Computed values

With RPBE + defect scattering theory, we obtain for a substitutional Fe atom (Fe_Ir) in cubic Ir [Fm3̄m] (remark: spin-orbit coupling would change it; the functionals differ widely) a residual resistivity in the dilute limit of 2.63 μΩ cm per at.%. With HISS, we obtain for nitrogen incorporated in place of oxygen in the amorphous Ga₂O₃ network (at the position of a host O atom formerly bound to Ga (1.86 Å), Ga (1.89 Å) and Ga (1.96 Å)) (remark: a learned potential made the glass; not checked against measurements, and a related check on crystals missed; one site in one model) a transition level below conduction band (+1/-1) of 2.24 eV and a transition level above valence band (+1/-1) of 2.40 eV. Calculations on an O atom (bonded to 1 In, 1 Ga and 2 Zn; 3.81 Å from the defect) at interstitial H (charge +1; as a hydroxyl; nearest metals Zn at 2.2 Å, In at 2.6 Å, Ga at 2.7 Å, In at 2.8 Å and Ga at 2.9 Å) in amorphous InGaZnO4 with LAK on r2SCAN geometries (remark: such values missed their lab check; a learned potential made the glass) yield a quadrupole coupling C_Q of ¹⁷O of 1.85 MHz. Calculations on the gas-phase reaction [Zn(OEt)2]2 → 2 Zn(OEt)2 with CCSD(T)//PBE0-D3(BJ) (remark: not checked against measurements) yield a dissociation enthalpy at 298 K of 190.1 kJ/mol. With r2SCAN + dilute-defect thermodynamics with r2SCAN vibrations, we obtain for antisite Si on the Y sublattice (Si_Y) in orthorhombic YSi [Cmcm] (lowest-energy configuration found) (remark: not checked against measurements; uses lower magnetic states in which it wasn't relaxed) a log10 of the equilibrium concentration per lattice site at 400 °C (stoichiometric crystal) of -18.8, a log10 of the equilibrium concentration per lattice site at 400 °C (0.2 at.% excess Si) of -2.9 and a log10 of the equilibrium concentration per lattice site at 400 °C (0.2 at.% excess Y) of -43.9. With HSE06, we obtain for a Si dangling bond backed by two C and one N near the nitrided SiO2/4H-SiC(11-20) interface (0.6 Å into the 4H-SiC from interface 1, total charge 0, reaction: Si• + H2 → Si-H + H) (remark: one path at one site in one model; this method missed its lab check) a forward barrier of 0.57 eV, a reverse barrier of 0.03 eV and a reaction energy (final less initial state) of 0.54 eV. With LC-ωPBE-D3(BJ)/SMD//B3LYP-D4, we obtain for the wet-etch step in which H₂SO₄ in water breaks the Al-N bond of the AlN cluster model Al(OH)₂(H₂O)-NHAl(OH)₂(H₂O) (extra explicit H2O: 3, etchant: 1 mol/L, preassociated, pathway: metal binds incoming ligand first) (remark: this method missed its lab check; the change with temperature is unreliable; the metal has fewer neighbors than in many solids, so may react far more easily than its film; the metal may hold too few waters; ωB97M-V's barriers on metals are below measured ones; forms with a further bridge, which can be much lower, were left out) a log10 of the Eyring rate per bond in s⁻¹ (80 °C, 1 mol/L of preassociated etchant) of -0.6 and a log10 of the Eyring rate per bond in s⁻¹ (160 °C, 1 mol/L of preassociated etchant) of 2.2. With scalar-relativistic r2SCAN, we obtain for a pair of neutral Pd and Sb atoms in vacuum (collision: head-on, energy: CM frame, electronic state: lowest found) (remark: not checked against measurements) a distance of closest approach (at 1000 eV) of 0.715 Å and a distance of closest approach (at 3000 eV) of 0.517 Å.